H2O adsorbed on Mo(321) already carrying 1.2 C6H6 adsorbates per square nanometre, 1.67 nm² of surface per periodic cell / rev-vdW-DF2 / shortest O-Mo distance (adsorbate O, surface Mo): 2.31 angstrom / maximum O–H bond distance in the adsorbate: 1.00 angstrom